DFT results

When Mn5Fe (P-62m) (+3.38% shear strain between [11-20] and [1-100]) is calculated with HISS, the calculated band gap Eg is 0.0 eV. We ran HSE03 on Al2 As4 B3 Sb1 (R3m) and found that its calculated band gap Eg is 0.8 eV.